First-principles data

titanium carbide in No. 139 / DFT (PBEsol) / calculated band gap: 0.00 eV
SnTaNbO6 in Cm / hybrid DFT (HSE06) / calculated band gap: 3.34 eV
27R-silicon carbide in No. 160, +2% uniaxial strain along [0001] / hybrid DFT (HSE06) / calculated band gap: 2.87 eV; vs experiment: unstrained SiC (α, P63mc): band gap = 3.02 eV (indirect)
Ti3Zn2Ga in No. 123, -1.5% biaxial strain in the (001) plane / AM05 / calculated band gap: 0.00 eV
La6MoSe12 in No. 148 / M06-SX / calculated band gap: 0.75 eV
Au4H4SeS3 in Cm, -2.4% biaxial strain in the (100) plane, other dimensions held / ωB97X / calculated band gap: 6.18 eV
Nb4W3Al in No. 47 / hybrid DFT (HSE06) / calculated band gap: 0.00 eV
MoPd4 in No. 166, -1.5% biaxial strain in the (0001) plane / TM / calculated band gap: 0.00 eV
Mg4InNbO8 in No. 216 / TPSSh / calculated band gap: 4.15 eV
Pd2CuZn in No. 65 / AM05 / calculated band gap: 0.00 eV
ellisite (Tl3AsS3) / MS0 / calculated band gap: 1.50 eV
lithium orthoniobate in No. 139, at 6 GPa / TASK / calculated band gap: 2.06 eV
Ba2LaNbO6 in No. 12 / hybrid DFT (HSE06) / calculated band gap: 4.62 eV
AlSb in P42/mnm, -1.5% uniaxial strain along [110] / LC-ωPBE / calculated band gap: 5.26 eV; vs experiment: unstrained AlSb (zincblende, F-43m): band gap = 1.63 eV
TaTiSi4 in No. 38, on the lattice of ZrTiSi4 / hybrid DFT (HSE06) / calculated band gap: 0.00 eV
scheelite LuNbO4 in I41/a, -0.5% biaxial strain in the (001) plane / hybrid DFT (HSE06) / calculated band gap: 5.38 eV
Ga3AlN3P in No. 160, +1% biaxial strain in the (0001) plane / M05 / calculated band gap: 1.77 eV
I2Br in No. 5, +3% uniaxial strain along [010], other dimensions held / MN15-L / calculated band gap: 1.73 eV
Cs2AgCl in No. 123 / hybrid DFT (HSE06) / calculated band gap: 0.89 eV
AgIn5S4Se4 in No. 111 / hybrid DFT (HSE06) / calculated band gap: 1.22 eV
Pt2CuGa in Fm-3m / hybrid DFT (HSE06) / calculated band gap: 0.00 eV
YGa in No. 63 / OFR2 / calculated band gap: 0.00 eV
Ra3Sr3Se2O4 in P-1 / optB86b-vdW / calculated band gap: 1.75 eV
Be2CuAlTe4 in No. 121, at 1.5 GPa / hybrid DFT (HSE06) / calculated band gap: 2.31 eV
Ti2PtS3Se3 in P3m1, on the lattice of Sn2PtS3Se3 / TASK / calculated band gap: 0.41 eV
Cu3Al5 in Pmm2 / DFT (PBEsol) / calculated band gap: 0.00 eV
Co3Si in No. 194, +3% biaxial strain in the (10-10) plane, other dimensions held / HISS / calculated band gap: 0.00 eV; vs experiment: unstrained Co3Si (phase not stated): band gap = 0 eV (metallic, no gap)
ZrNbW in No. 74 / hybrid DFT (HSE06) / calculated band gap: 0.00 eV
MgNi2B2 in No. 139 / hybrid DFT (HSE06) / calculated band gap: 0.00 eV
La2NiP2 in I4/mmm, -1.5% biaxial strain in the (100) plane / DFT (r2SCAN) / calculated band gap: 0.00 eV
CuGaW2O6 in R3, -0.8% biaxial strain in the (0001) plane / hybrid DFT (HSE06) / calculated band gap: 0.00 eV
3C-gallium phosphide / PBEsol+D3(BJ) / calculated band gap: 1.49 eV; vs experiment: band gap = 2.25 eV (zincblende, 300 K)